Relaxed structures from a DFT study of interstitial Ga near the interface of amorphous HfO2 on amorphous InGaZn4O7

They can include metastable forms and reference structures, such as a clean host or a free molecule. Learned potentials proposed many of the starting structures, and made any amorphous part.

A periodic cell (Ga23Hf80In22O314Zn88, charge +3), relaxed in HSE06:
527
Lattice="11 11 0 -11 11 0 0 0 26.5684" pbc="T T T"
O -6.607 8.644 0.032
O 4.45 8.593 0.053
O -0.069 18.15 0.512
O -0.031 7.077 0.557
O 2.991 17.465 0.612
O 2.924 6.463 0.67
In 1.393 2.397 0.915
O -4.188 8.964 0.854
O -1.249 9.486 0.895
O 9.718 9.959 0.949
In 1.453 13.572 0.853
O 6.766 8.953 0.996
Zn 0.16 10.814 1.042
Zn -3.623 7.101 1.094
Zn -3.685 18.08 1.116
O 1.941 10.012 1.25
O -4.781 5.537 1.307
O -4.852 16.531 1.312
Zn -8.044 8.365 1.386
Zn 2.874 8.368 1.398
O -9.031 9.98 1.403
Zn -5.068 12.8 1.395
O 1.244 4.396 1.463
In -2.984 10.511 1.547
O -5.794 10.974 1.473
O 5.3 11.024 1.476
Zn 5.856 12.895 1.502
O 1.289 15.542 1.455
In 7.85 10.516 1.773
Zn 4.446 16.959 1.933
Zn 4.41 6.014 1.985
Zn 3.371 11.114 2.034
O -0.124 12.61 2.017
Zn 0.26 21.413 2.065
O -0.151 1.495 2.169
Zn -0.82 7.895 2.189
Zn -7.595 11.097 2.17
Zn -0.821 18.624 2.198
O -3.161 12.44 2.257
O 7.765 12.485 2.342
O 2.646 12.893 2.447
Zn -5.386 9.176 2.457
O -8.391 12.84 2.521
Zn 5.481 9.13 2.581
O -5.595 14.201 2.594
O 5.35 14.338 2.626
O -2.085 4.103 2.749
Zn -4.061 4.402 2.738
O -2.119 15.14 2.726
Zn -4.098 15.358 2.708
O -2.562 7.232 2.787
O -6.671 7.812 2.777
Ga -1.699 13.379 2.772
O -2.57 18.227 2.76
Ga -1.716 2.341 2.883
O 4.178 7.799 2.856
Zn 1.466 5.166 3.184
Zn 1.485 16.208 3.22
O 3.446 5.415 3.611
O -3.909 9.973 3.55
O 3.454 16.489 3.623
O 0.122 6.506 3.667
O 6.963 9.959 3.686
Zn 0.99 12.861 3.713
In -7.256 14.216 3.739
O 0.125 17.552 3.656
O -0.401 20.369 3.711
Zn 0.99 1.9 3.813
In 3.702 14.252 3.774
O -0.725 9.181 3.918
O 3.967 10.566 3.907
O -6.966 10.561 4.002
In -1.949 5.712 4.159
In -2.044 16.738 4.172
Zn -2.771 8.673 4.42
Zn -5.179 11.237 4.4
Zn 5.692 11.292 4.43
O 1.704 14.568 4.421
O 1.739 3.564 4.455
O -1.038 12.886 4.498
Ga 3.765 18.155 4.477
O -1.056 1.873 4.61
Ga 3.581 7.033 4.631
O 2.178 8.369 4.574
O -3.972 15.905 4.631
O 2.29 19.363 4.601
O -3.905 4.889 4.658
Zn -0.867 10.952 4.725
Ga 0.488 19.017 4.721
Ga 0.399 7.956 4.784
Zn 10.203 10.95 4.844
Zn 7.974 8.865 4.864
O -5.993 13.079 5.05
Ga 2.736 10.051 5.124
O -9.678 11.326 5.142
O 1.296 11.34 5.081
O 4.981 13.101 5.06
Ga -8.198 10.063 5.206
Zn -4.649 14.372 5.513
Zn 6.353 14.385 5.529
O -2.703 7.208 5.677
O -5.901 7.426 5.678
O 5.05 7.434 5.668
O -2.781 18.213 5.705
Zn 1.052 4.722 5.925
O -0.948 4.981 5.891
Zn 0.989 15.688 5.942
O -1.009 15.983 5.857
Zn -4.46 6.157 6.126
O 8.848 10.33 6.081
O -2.083 10.437 6.128
Zn -1.451 14.069 6.096
Zn -4.542 17.138 6.131
Zn -1.432 3.097 6.177
O 2.41 6.119 6.255
O -4.959 10.871 6.377
O 6.002 10.865 6.389
O 2.253 17.043 6.436
O 0.014 18.985 6.475
O 0.093 7.934 6.586
Ga 1.204 1.391 6.689
Ga 1.186 12.36 6.653
O -3.238 13.44 6.743
O 7.765 13.418 6.745
Zn -5.609 9.006 6.779
Zn 5.292 8.996 6.8
O 3.299 9.566 6.849
Zn -6.316 12.306 6.786
Zn 4.669 12.336 6.811
O 0.492 3.038 6.946
O -7.62 9.575 6.901
Ga 7.678 11.517 6.949
O 0.435 13.993 6.923
O -5.657 15.522 6.913
O 5.337 15.524 6.913
Ga -3.298 11.528 6.959
In -1.538 6.592 7.347
In -1.555 17.587 7.338
Zn -0.802 9.575 7.373
O -8.142 12.157 7.437
O 2.847 12.167 7.422
Zn -0.729 20.57 7.426
Zn 3.693 5.302 7.525
Zn 3.67 16.281 7.519
Zn 1.978 7.661 7.574
Zn 1.909 18.57 7.639
O 0.014 0.381 7.675
O 0.143 11.29 7.721
O -3.383 5.549 7.991
O -3.383 16.541 7.996
O -4.649 8.355 8.381
O 6.332 8.353 8.36
In -4.422 14.67 8.442
Ga -8.318 10.456 8.477
Ga 2.661 10.482 8.469
O -5.753 13.03 8.514
O 5.25 13.034 8.53
In 6.556 14.69 8.459
O -0.324 5.589 8.748
O 7.719 11.256 8.744
Zn 0.644 14.9 8.729
O -0.312 16.597 8.721
O -1.596 19.387 8.744
O 1.378 20.131 8.733
Zn 0.644 3.911 8.753
O -1.598 8.401 8.752
O 1.479 9.097 8.841
O -3.296 11.277 8.763
O 2.612 4.162 8.918
O 3.49 6.905 8.859
O 2.606 15.144 8.945
O 3.476 17.917 8.909
Zn -7.682 13.36 9.216
Zn 3.318 13.359 9.244
Ga 0.23 0.934 9.438
Zn -6.355 8.358 9.493
Zn 4.631 8.363 9.498
Ga 0.252 11.93 9.453
In -4.251 6.474 9.636
O -6.816 10.249 9.623
O 4.193 10.26 9.591
Zn -5.26 11.545 9.633
Zn 5.743 11.539 9.637
In -4.263 17.465 9.628
O -0.306 2.603 9.83
In 7.715 9.344 9.795
In -3.282 9.36 9.809
O -8.975 11.752 9.822
O 2.051 11.779 9.846
O -0.305 13.599 9.816
O -5.651 15.908 10.041
O 5.36 15.91 10.046
In -0.05 8.951 10.294
In -0.046 19.958 10.325
O -0.876 10.875 10.385
O 10.113 10.875 10.376
Zn -2.744 12.367 10.441
Zn 8.262 12.369 10.425
O -3.637 14.136 10.412
O 7.371 14.135 10.411
In 3.306 5.522 10.469
Ga -0.721 5.937 10.481
In 3.31 16.512 10.481
Ga -0.714 16.937 10.459
O -2.566 6.126 10.891
O -4.931 7.998 10.88
O 6.075 8.002 10.865
O -2.562 17.127 10.875
O -6.937 13.086 11.042
O 0.552 18.132 11.038
O 0.527 7.14 11.07
O -4.094 10.988 11.098
O 6.926 10.983 11.087
O 4.088 13.086 11.061
Zn -5.437 14.352 11.367
Zn 5.578 14.353 11.382
O -2.062 8.873 11.49
In -7.676 10.986 11.544
In 3.323 10.989 11.539
O -2.053 19.865 11.481
Zn -2.567 4.276 11.643
Zn -2.565 15.277 11.635
O -0.57 4.565 11.723
O -0.569 15.57 11.706
Zn -0.229 2.634 11.787
Zn -0.225 13.638 11.776
O -9.409 9.795 11.911
O 1.59 9.82 11.936
O 3.708 6.942 12.045
O 2.311 4.609 12.094
O 2.305 15.605 12.099
O 3.72 17.906 12.099
Zn 2.052 7.972 12.167
Zn -1.571 10.626 12.239
Zn 9.403 10.628 12.233
Zn 2.067 18.951 12.171
O -1.913 12.608 12.29
O 9.083 12.608 12.287
Zn -8.248 13.676 12.413
Zn 2.757 13.676 12.416
Zn -2.701 18.391 12.542
Zn -2.701 7.401 12.556
Ga -5.832 7.956 12.587
Ga 5.163 7.962 12.575
O -6.298 9.741 12.597
O 4.711 9.751 12.577
Zn -4.632 10.783 12.945
Zn 6.366 10.793 12.934
O 1.024 1.834 12.991
O 1.025 12.844 12.981
Zn 0.561 5.454 13.084
Zn 0.569 16.441 13.076
O -5.856 15.01 13.173
O 5.15 15.017 13.18
O -4.457 7.038 13.437
O 6.538 7.031 13.415
O -7.279 11.948 13.46
O 3.72 11.945 13.468
O -2.814 4.108 13.569
Zn 3.486 5.099 13.64
O -2.814 15.104 13.561
Zn 3.492 16.117 13.638
Zn -9.966 10.874 13.701
Zn 1.04 10.876 13.697
O 1.388 7.129 13.773
O -4.459 12.617 13.784
O 6.54 12.619 13.778
O 1.384 18.126 13.773
O -1.451 6.668 13.887
O -0.803 9.983 13.883
Ga -2.732 13.273 13.854
Ga 8.265 13.278 13.851
O -1.456 17.663 13.879
O -0.801 20.985 13.869
Zn -4.507 5.093 13.982
Zn -4.508 16.088 13.967
Zn -0.259 8.133 14.327
O -3.843 9.596 14.296
O 7.158 9.596 14.277
Zn -0.263 19.128 14.315
O 2.961 3.203 14.42
O 2.963 14.208 14.418
Zn -6.929 10.267 14.616
Zn 4.069 10.269 14.608
O -0.068 15.268 14.638
O -0.064 4.274 14.652
O -6.491 8.214 14.741
O 4.509 8.207 14.711
Hf -6.188 13.231 14.683
Hf 4.81 13.236 14.683
O -8.826 9.744 14.897
O 2.178 9.735 14.895
Hf 1.14 2.699 14.996
Hf 1.141 13.696 14.991
O -1.714 12.526 15.186
O 9.288 12.529 15.176
Hf -1.719 5.269 15.349
Hf -1.724 16.255 15.334
O 3.099 5.763 15.445
Hf 2.567 7.72 15.408
Hf -2.267 10.336 15.378
Hf 8.73 10.338 15.363
Hf 2.568 18.721 15.412
Hf -4.493 7.849 15.532
Hf 6.502 7.843 15.51
O 3.097 16.767 15.455
O -3.731 5.899 15.621
O -10.04 11.878 15.636
O 0.962 11.866 15.611
O -3.737 16.895 15.608
O -6.231 11.692 16.027
O 4.775 11.691 16.024
O -5.885 14.773 16.042
O 5.112 14.776 16.042
O -2.534 8.35 16.114
O 0.632 18.959 16.143
O -2.538 19.347 16.091
O -2.797 3.776 16.249
O 0.636 7.954 16.154
O -2.808 14.767 16.242
O -0.762 10.005 16.627
O -3.47 11.461 16.567
O 7.541 11.459 16.565
O -0.772 21.005 16.614
O 1.844 3.304 16.827
O 1.836 14.305 16.817
Hf -9.709 10.27 16.863
Hf 1.298 10.27 16.856
O -5.611 6.562 17.023
O 5.378 6.553 17.007
O -5.131 9.1 17.026
O 5.867 9.09 17
Hf 3.392 4.63 17.115
O -1.184 6.028 17.142
Hf 3.39 15.621 17.117
O -1.191 17.02 17.127
O -8.119 8.746 17.197
O 2.892 8.755 17.185
Hf -2.27 13.066 17.221
Hf 8.742 13.074 17.21
Hf -4.406 4.712 17.372
Hf -4.411 15.705 17.358
Hf -0.931 19.034 17.423
Hf -0.917 8.043 17.453
Hf -5.162 11.064 17.676
Hf 5.846 11.051 17.662
O -0.74 14.495 18.046
O -0.741 3.498 18.071
O -9.063 11.656 18.121
O 1.943 11.674 18.084
Hf -6.527 7.925 18.177
Hf 4.465 7.918 18.164
O -0.85 1.025 18.294
O 2.973 6.211 18.322
O -0.861 12.027 18.311
O 7.246 13.834 18.326
O -3.756 13.859 18.333
O 2.991 17.2 18.342
Hf 0.919 2.284 18.511
Hf 0.911 13.274 18.514
O -6.118 15.248 18.499
O 4.888 15.239 18.497
O 0.318 9.38 18.645
O 0.301 20.374 18.624
O -3.322 5.816 18.762
O -3.316 16.827 18.76
O -2.254 8.658 18.92
O -2.261 19.633 18.901
O -6.309 9.881 18.974
O 4.734 9.852 18.974
O 7.479 11.24 19.026
O -3.518 11.27 19.028
O 2.316 3.777 19.236
Hf -1.445 5.088 19.181
O -5.919 12.48 19.227
O 5.099 12.452 19.226
O 2.327 14.757 19.212
Hf -1.427 16.065 19.169
O 0.333 17.828 19.339
O 0.31 6.837 19.357
Hf 9.355 10.585 19.534
Hf -1.644 10.593 19.575
O -5.379 7.42 19.832
O 5.601 7.363 19.81
Hf 1.859 5.669 20.066
Hf -6.818 14.209 20.082
Hf 4.181 14.182 20.067
Hf 1.868 16.633 20.074
Hf -3.353 18.567 20.195
Hf -3.34 7.641 20.258
Hf -3.795 12.969 20.312
Hf 7.201 12.954 20.294
Hf 1.054 19.706 20.324
O -2.368 3.62 20.377
Hf 1.059 8.757 20.366
O -2.334 14.602 20.372
O 0.638 1.977 20.527
O 0.641 12.954 20.526
O 2.744 7.557 20.638
O 2.402 10.285 20.608
Hf 4.362 10.927 20.572
Hf -6.65 10.961 20.579
O -0.066 4.641 20.745
O -8.595 10.216 20.738
O -0.041 15.639 20.711
O 2.748 18.526 20.661
O 8.985 12.104 20.823
O -1.989 6.389 20.906
O -2.025 12.095 20.863
O -2 17.353 20.904
O -0.119 21.311 21.017
O -0.121 10.318 21.064
O -5.111 14.388 21.115
O 5.899 14.404 21.089
O 3.594 5.015 21.175
O -7.697 12.639 21.193
O 3.355 12.629 21.205
O 3.549 15.903 21.208
O -2.649 9.497 21.297
O 8.379 9.465 21.279
O -4.844 11.508 21.441
Hf -0.987 2.719 21.537
O 6.165 11.48 21.455
Hf 4.675 7.325 21.639
Hf -0.976 13.695 21.558
Hf -6.31 7.399 21.663
O -6.231 9.43 21.883
O 4.746 9.375 21.887
Hf -9.447 11.692 21.86
Hf 1.606 11.7 21.879
O -0.001 18.921 22.004
O -4.259 7.919 22.138
O 6.734 7.884 22.088
O -0.05 7.976 22.079
O 1.397 5.924 22.312
O 1.424 16.877 22.323
Hf -0.753 5.874 22.419
Hf -0.767 16.846 22.415
Hf 6.687 9.921 22.603
Hf -4.329 9.988 22.648
O 7.813 13.511 22.64
O 5.727 5.843 22.667
O -5.352 5.883 22.677
O -3.146 13.513 22.675
Hf -1.092 20.813 22.78
O -0.183 1.193 22.941
Hf -1.077 9.874 22.875
O 1.719 14.148 22.939
Hf 6.506 15.108 22.908
O 1.78 3.274 23.027
O -0.155 12.108 22.97
Hf -4.468 15.021 22.973
Hf 3.002 4.727 23.13
O 1.636 9.723 23.055
Hf 2.929 15.572 23.123
O -0.736 3.891 23.219
O -0.69 14.914 23.179
O 1.27 20.723 23.208
O -2.744 5.507 23.366
O 3.548 7.169 23.361
O -7.412 7.474 23.388
O -2.722 16.448 23.431
Hf 1.569 18.669 23.429
Hf 1.533 7.711 23.455
O 8.299 10.874 23.471
O -2.704 10.881 23.556
O 4.646 14.441 23.641
O -6.395 14.472 23.647
O -2.098 19.165 23.683
O -2.154 8.29 23.822
O -8.699 11.927 23.828
O 2.394 11.959 23.848
Hf -3.92 18.019 24.036
Hf -3.86 7.097 24.108
O -5.297 11.639 24.287
O 6.194 8.908 24.447
O 5.784 11.629 24.359
O -0.03 17.688 24.442
Hf 0.547 2.511 24.455
O -0.027 6.701 24.476
O -4.881 8.914 24.464
Hf 7.631 12.533 24.456
Hf 0.533 13.428 24.506
Hf -3.243 12.496 24.637
O -0.184 9.656 24.777
O 2.48 16.704 24.785
Zn -1.899 4.296 24.875
O 2.46 5.576 24.909
Hf -6.976 12.881 24.861
Hf 4.065 12.879 24.919
O 7.244 14.592 24.917
Zn -1.857 15.111 24.862
O -0.567 20.85 24.944
O -3.835 14.552 24.971
Hf 1.885 10.408 25.085
O -1.456 13.11 25.117
O -1.51 1.851 25.214
O 5.601 6.115 25.241
Hf -9.201 10.419 25.155
O -5.378 6.14 25.267
O 2.177 8.368 25.271
O 1.998 19.373 25.316
Hf -7.065 7.163 25.425
Hf 3.873 7.09 25.487
Hf -1.176 18.966 25.526
O 2.427 13.942 25.605
O 2.297 2.806 25.665
O -0.132 4.074 25.73
Hf -1.118 8.078 25.652
O 0.03 15.123 25.716
O -7.37 11.021 25.772
O 3.746 11.013 25.793
O -2.759 6.918 25.896
O -2.838 18.008 25.896
Hf -5.415 10.21 26.014
O 0.63 0.848 26.081
Hf 5.659 10.124 26.059
Ga 9.728 11.213 26.063
O 0.836 11.913 26.056
O 7.667 11.192 26.2
Zn 5.978 15.421 26.243
O -3.689 11.388 26.301
Zn -5.108 15.385 26.256
Hf 1.06 5.569 26.411
O -5.952 13.614 26.386
O 5.193 13.627 26.388
Hf 1.13 16.668 26.361
